| compound | symmetry | case | method | remark | result |
|---|---|---|---|---|---|
| rhombohedral intermetallic CoPtNiAl | No. 160 | (11-20) face, 8.1 Å thick film | v2-sregTM | - | vacuum work function 4.6 eV |
| tetragonal La2Cr4SiGe3C2 | No. 107 | - | r2SCAN meta-GGA | doubtful: it includes the strain energy of another functional's geometry | enthalpy of mixing ΔH_mix from the P4/mmm end members LaCr2Si2C and LaCr2Ge2C 2.217 meV/atom |
| orthorhombic intermetallic V12Ga3Sn | No. 47 | neutral Ga vacancy (Vac_Ga) (site 1 of 2), 32-atom host supercell, chemical potentials taken from the elemental phases | r2SCAN meta-GGA | - | formation enthalpy 3.9 eV |
| Ti2VFe | P4/mmm | Mn substituting for V, 1 in 8 | r2SCAN meta-GGA | - | ΔE_sub -0.6 eV |
| VIr3In2 | P4/mmm | - | rMS-RPBEl | doubtful: it includes the strain energy of another functional's geometry | formation energy -0.2 eV atom⁻¹ |
| tetragonal intermetallic Cu4PtAg4 | No. 139 | - | MACE-MPA-0 (machine-learned potential) | - | average volume per atom 15 A^3/atom |
| monoclinic Ga3Al2N2P3 | No. 8 | neutral Ga vacancy (V_Ga) (site 1 of 3), calculated in a cell of 30 atoms | r2SCAN meta-GGA | - | largest displacement of a host atom 0.539 Å |
| Ti3Ni4Si4 | C2/m | neutral Si vacancy (9-fold site), 33-atom cell, from the pure elements | DFT (PBEsol) | - | formation enthalpy 3.6 eV |